At the r²SCAN level, MgMoN2 in P-6m2, #187 shows a crystal density of 6.156 g/cc, a mean NN distance of 2.111 Å, a lattice parameter along the a axis of 2.909 Å and a length of lattice vector c of 21.83 Å. At the PBEsol level, InIr2U2 in P4/mbm, #127 shows a net magnetization of 0.18 μB per atom. At the MACE-MPA-0 (machine-learned potential) level, TiOsFeAl in F-43m (+3.6% biaxial strain in the (001) plane, other dimensions held) shows a total energy per atom referenced to zero strain of 49.69 meV/atom and a mean in-plane stress σ∥ (positive = tensile) of 14.44 GPa. At the PBEsol level, AgPt4Zn3 in I4/mmm, #139 (keeping the Pt4CuZn3 lattice) shows a density of states within about 0.2 eV of the Fermi energy of 0.252 states/eV per atom. According to MACE-MPA-0 (machine-learned potential), SrPdPt2O6 in Cmmm has a formation energy per atom of -1.19 eV atom⁻¹. According to r²SCAN, chalcopyrite copper aluminum diselenide in I-42d, #122 ([001] axis strained uniaxially by +0.5%) has a hole effective mass mh* harmonically averaged over directions of 0.491 m₀, a total energy per atom referenced to zero strain of 0.083 meV/atom and a uniaxial stress (+ tensile, − compressive) of 0.277 GPa. According to rVV10, C8H7BrO2 in P-1 (at 8 GPa) (remark: without LO-TO splitting) has an ω_max(Γ) of 3198 cm-1. At the DSH level, Bi2OSeSr5 in P4/mmm, #123 shows a calculated electronic band gap of 1.51 eV. According to PET-OMAD-S (machine-learned potential), LiNaTe2Zn in P3m1, #156 (+3% (0001) biaxial strain) has a mean atomic volume of 26.5 Å^3/atom. According to r²SCAN, AgAlCuPt in F-43m, #216 has a density of states within about 0.2 eV of the Fermi energy of 0.306 states/eV per atom and a mean Fermi velocity ⟨vF⟩ of 11.21 10⁵ m/s. At the PBEsol level, Au4Cd3Mn in I4/mmm, #139 shows a mean atomic volume of 17.7 Å^3/atom. At the PBEsol level, CoAg4Ni3 in Pm (remark: doubtful) shows a mean atomic volume of 13.6 Å^3/atom. According to MACE-MPA-0 (machine-learned potential), GaGeMn6 in P-6m2, #187 has a formation energy per atom of -0.09 eV atom⁻¹. According to HSE06, CuLu2O4 in I4/mmm, #139 (keeping the La2CuO4 lattice) has a calculated electronic band gap of 0.00 eV. According to PBEsol, Ni5V in C2/m, #12 has a lowest zone-centre optic mode frequency (negative when imaginary) of 183.1 cm-1. At the PBEsol level, CaGePd2Si in P4/nmm, #129 shows a mean atomic volume of 17.8 Å^3/atom. According to optB88-vdW, Al2Ir2MnPdTi2 in P-4m2, #115 (remark: doubtful: it includes the strain energy of another functional's geometry) has a formation energy per atom of -0.87 eV atom⁻¹. At the PBEsol+DMFT level, Co3Ni2PdPt2 in Pmmm, #47 ([001] axis strained uniaxially by +1.2%) shows a largest paramagnetic-state d-shell local moment at long times of 1.560 μ_B, a max. instantaneous d moment of 1.885 μ_B and a quasiparticle mass renormalisation of 3.752. At the r²SCAN+D3(BJ) level, W3VS8 in P-6m2 shows a net magnetization of 0.08 μB per atom. According to LDA, FeGe2Sc2Sn4 in I4/mmm, #139 (remark: doubtful: it includes the strain energy of another functional's geometry) has a formation energy per atom of -0.25 eV atom⁻¹. According to PBEsol, CoNi5Pd3Pt in Pm, #6 has a shortest Ni–neighbor distance in the first coordination shell of 2.474 Å and a d_max from Ni to its first coordination shell of 2.754 Å. According to MACE-MPA-0 (machine-learned potential), Fe2PtNi9 in Cmmm (+1.5% uniaxial strain along [001]) has a total energy per atom referenced to zero strain of 1.241 meV/atom and a uniaxial stress (+ tensile, − compressive) of 2.364 GPa. According to PBEsol, Co3CuNb2 in R-3m, #166 has a formation energy per atom of -0.09 eV atom⁻¹. At the DSH level, BaZnO2 in P3121 (-1.6% biaxial strain in the (10-10) plane) shows a calculated electronic band gap of 5.23 eV. According to r²SCAN+D3(BJ), Au2Ga2S3Se in R3m (on the lattice of In2Ga2S3Se) has a mean NN distance of 2.354 Å and an average distance from the Au site to its 4 nearest neighbors of 2.450 Å. According to r²SCAN, K2SrPbGe2O7 in P3 has a strong-absorption onset (α = 10 μm⁻¹) of 4.091 eV, a R at 589 nm of 9.176 %, an optical constant n at 589 nm of 1.869, a 589 nm extinction coefficient of 0.000, an optical constant n at 193 nm of 1.580 and a 193 nm extinction coefficient of 0.531. At the PBEsol level, MgHg3S3Te in P3m1 shows a formation energy per atom of -0.42 eV atom⁻¹. At the PBEsol level, Al4AsGaSb4 in Cm, #8 shows a formation energy per atom of -0.16 eV atom⁻¹. At the HSE12s level, Al3IrTa2 in P63/mmc, #194 shows a density of states within about 0.4 eV of the Fermi energy of 0.417 states/eV per atom. According to TASK, CdSe7Zn6 in R3m, #160 has a hole effective mass mh* harmonically averaged over directions of 0.534 m₀. At the TASK level, As2O6Ra in P-31m, #162 shows a calculated electronic band gap of 5.10 eV. According to r²SCAN+rVV10, AlGaTe2 in P-6m2, #187 has a hole effective mass mh* harmonically averaged over directions of 0.306 m₀.